tantalum(IV) carbide (TaC) in Fm-3m, interstitial Ge diffusion by r²SCAN -> net Bader charge of the Ge atom in the transition state 0.69 e, magnetic moment of Ge at the transition state 0.0 μB, transition-state relaxation volume 23.9 Å³, minimum Ge-C distance at the transition state 1.83 Å, minimum Ge-Ta distance at the transition state 2.21 Å
carborundum (SiC) in P63mc, substitutional Ge on the C site at the (4,2) single Shockley stacking fault on the (0001) plane, 6H polytype, Zhdanov symbol read towards the Si-terminated face, charge state q = 0 by r²SCAN -> Bader charge of Ge at the site nearest the fault plane -2.20 e, nearest-neighbor distance of Ge on the site nearest the fault plane 2.165 Å, Bader charge of Ge far from the fault -2.18 e, shortest bond length of Ge in the bulk-like region away from the fault 2.162 Å, relaxation volume Ω_rel in the bulk-like region distant from the fault 16.8 Å³
rutile germanium(IV) oxide in P42/mnm, Ga_Ge defect, charge -1, atom: Ge with 6 O at 1.85 to 1.92 Å, 2.9 Å from the defect by r²SCAN -> QTAIM atomic charge of Ge in the ground state 2.59 e, Bader charge difference Δq of Ge (defective minus pristine crystal) 0.01 e
diamond-cubic germanium, O_Ge defect, at the measured lattice, charge -2, atom: Ge with 4 Ge at 2.48 to 3.19 Å and 1 O at 3.01 Å, 2.0 Å from the defect by r²SCAN -> QTAIM atomic charge of Ge in the ground state 0.08 e, Bader charge difference Δq of Ge (defective minus pristine crystal) 0.08 e
RhAl in Pm-3m, Ge on Al's site at the antiphase boundary on (110), with a shift of 1/2[1-11], after sliding sideways from the ideal structure by r²SCAN -> Bader charge of Ge at the site nearest the fault plane 0.25 e, nearest-neighbor distance of Ge on the site nearest the fault plane 2.517 Å, Bader charge of Ge far from the fault 0.38 e, shortest bond length of Ge in the bulk-like region away from the fault 2.56 Å, relaxation volume Ω_rel in the bulk-like region distant from the fault 1.3 Å³
clean Si0.5Ge0.5(100)-p(2×2) with buckled dimers, surface Ge atom (bonded to 3 Si, and to Si of the adsorbate; 0.4 Å below the adsorbate-free surface's top heavy atom) beside reacted SiMe2(NMe2)2 (split into C4H12NSi (on Ge and Si) and C2H6N (on Si)), adsorbed at a surface density of 0.82 × 10¹⁴ per cm² by r2SCAN on r2SCAN+rVV10 geometries (remark: one random arrangement of the alloy; other products may be lower) -> Q_Bader of Ge (ground state) -0.40 e, atoms-in-molecules (AIM) charge on Ge with the core vacancy present and its charge counted -1.10 e
Pt in Fm-3m, Ge on Pt's site at the coherent twin boundary on (111) by r²SCAN -> Bader charge of Ge at the site nearest the fault plane 0.81 e, nearest-neighbor distance of Ge on the site nearest the fault plane 2.762 Å, Bader charge of Ge far from the fault 0.83 e, shortest bond length of Ge in the bulk-like region away from the fault 2.75 Å, relaxation volume Ω_rel in the bulk-like region distant from the fault -0.7 Å³
additional Ge atom in F-doped silica glass (SiOF) with 7% F, charge: +1, configurational average over supercells by r²SCAN (remark: the glass is a bond-switching model) -> Bader charge of Ge in the initial-state minimum before the hop 0.81 e, total magnetic moment in the initial state of migration 1 μB, dNN(Ge) in the initial state of migration 2.16 Å, distortion energy of the amorphous matrix in the initial state of migration 0.61 eV
bixbyite In2O3 in Ia-3, Ge on In's site next to N on O's site, charge 0, on the In site with 6 O at 2.18 Å, atom: Ge with 1 N at 1.92 Å and 5 O at 1.98 to 2.01 Å, part of the defect by r²SCAN -> QTAIM atomic charge of Ge in the ground state 2.35 e
Ir(111) (clean surface), Ge atom (in GeH; bonded to H, and to 3 Ir of the surface) of reacted GeH4 (split into GeH (on Ir) and 3 × H (on Ir)), adsorbed at a surface density of 0.98 × 10¹⁴ per cm² by r2SCAN on r2SCAN+rVV10 geometries (remark: other products may be lower) -> Q_Bader of Ge (ground state) 0.83 e, atoms-in-molecules (AIM) charge on Ge with the core vacancy present and its charge counted 0.53 e, adsorbate Bader electron gain in the core-hole state (overstates charge transfer) 1.22
nickel monosilicide (NiSi) in Pnma, interstitial Ge diffusion, cell setting with b < a < c by r²SCAN -> net Bader charge of the Ge atom in the transition state -0.40 e, magnetic moment of Ge at the transition state 0.0 μB, transition-state relaxation volume 21.6 Å³, minimum Ge-Si distance at the transition state 2.30 Å, minimum Ge-Ni distance at the transition state 2.34 Å
wurtzite gallium mononitride, N_i-Ge_Ga, charge 0, atom: Ge with 4 N at 1.76 to 1.90 Å, part of the defect by r²SCAN -> QTAIM atomic charge of Ge in the ground state 2.03 e
wurtzite aluminium nitride, O_N-Ge_Al, charge 0, atom: Ge with 3 N at 1.99 Å, part of the defect by r²SCAN -> QTAIM atomic charge of Ge in the ground state 1.01 e
interstitial Ge in organosilicate glass (SiCOH) with a CH3/Si ratio of 2/3, charge: 0, configurational average over supercells by r²SCAN (remark: the glass is a bond-switching model) -> Bader charge of Ge in the initial-state minimum before the hop 1.15 e, total magnetic moment in the initial state of migration 0 μB, dNN(Ge) in the initial state of migration 1.56 Å, distortion energy of the amorphous matrix in the initial state of migration 7.24 eV
beta-trisilicon tetranitride in P63/m, V_N-Ge_Si, charge -1, on the N site with 3 Si at 1.73 to 1.74 Å, atom: Ge with 3 N at 1.86 to 1.92 Å, part of the defect by r²SCAN (remark: the vacancy's electrons may be shared out unevenly) -> QTAIM atomic charge of Ge in the ground state 1.20 e
added Ge atom in a-SiN:H (H content 20 at.%), charge: 0, configurational average over supercells by r²SCAN (remark: the glass is a bond-switching model) -> Ge Bader charge, transition-state configuration of migration 0.80 e, total spin moment at the transition state (TS) of the hop 0 μB, nearest-neighbour distance of Ge at the migration saddle point 1.70 Å, saddle-point strain energy of the amorphous network during migration 4.82 eV
an extra Ge atom in amorphous Ta4N5, relaxed from the largest voids, mean over sites by r²SCAN (remark: a learned potential made the glass) -> Ge Bader charge at the local minimum -0.21 e, Bader volume of Ge at its equilibrium site 18.3 Å³, magnetic moment of Ge at its equilibrium site 0.0 μB, separation of the germanium atom from its closest neighbor in the relaxed state 2.16 Å
Au in Fm-3m, Ge on Au's site at the top of the slip by 1/6[11-2] on (111) by r²SCAN -> Bader charge of Ge at the site nearest the fault plane 0.50 e, nearest-neighbor distance of Ge on the site nearest the fault plane 2.809 Å, Bader charge of Ge far from the fault 0.50 e, shortest bond length of Ge in the bulk-like region away from the fault 2.91 Å, relaxation volume Ω_rel in the bulk-like region distant from the fault 0.8 Å³
Cu(111) (clean surface), Ge atom (in Ge2H5; bonded to 3 H and Ge) of reacted Ge2H6 (split into Ge2H5 (on Cu) and H (on Cu)), adsorbed at a surface density of 1.14 × 10¹⁴ per cm² by r2SCAN on r2SCAN+rVV10 geometries (remark: other products may be lower) -> Q_Bader of Ge (ground state) 0.90 e, atoms-in-molecules (AIM) charge on Ge with the core vacancy present and its charge counted 0.71 e, adsorbate Bader electron gain in the core-hole state (overstates charge transfer) 0.67
alpha-quartz SiO2 in P3221, C on O's site next to Ge on Si's site, charge -2, atom: Ge with 3 O at 1.78 to 1.80 Å and 1 C at 1.81 Å, part of the defect by r²SCAN -> QTAIM atomic charge of Ge in the ground state 2.22 e
germanium(II) telluride (GeTe) in R3m, polar rhombohedral structure by r²SCAN -> Bader charge of Ge (on the site beside 6 Te) 0.40 e, Bader charge of Te (on the site beside 6 Ge) -0.40 e
InN in P63mc, Ge on N's site at the I2 stacking fault on (0001), charge -1 by r²SCAN -> Bader charge of Ge at the site nearest the fault plane -0.75 e, nearest-neighbor distance of Ge on the site nearest the fault plane 2.454 Å, Bader charge of Ge far from the fault -0.80 e, shortest bond length of Ge in the bulk-like region away from the fault 2.452 Å
GaP in F-43m, Ge on P's site at the antiphase boundary on (110), after sliding sideways from the ideal structure, charge -1 by r2SCAN (VASP) -> Bader charge of Ge at the site nearest the fault plane -0.1 e, closest germanium–phosphorus contact at the position nearest the plane of the fault 2.332 Å, Ge off-site displacement (site nearest the fault plane) 0.04 Å, Bader charge of Ge far from the fault -0.4 e, smallest germanium–gallium separation well away from the fault 2.368 Å, distance of the Ge atom from its ideal site in the bulk-like region far from the fault 0.00 Å
boron monoarsenide (BAs) in F-43m, Ge_As at the (111) CTB, rotational twin, defect charge q = -1 by r2SCAN (VASP) -> Bader charge of Ge at the site nearest the fault plane 0.4 e, closest germanium–boron contact at the position nearest the plane of the fault 2.075 Å, Ge off-site displacement (site nearest the fault plane) 0.00 Å, Bader charge of Ge far from the fault 0.4 e, smallest germanium–boron separation well away from the fault 2.074 Å, distance of the Ge atom from its ideal site in the bulk-like region far from the fault 0.00 Å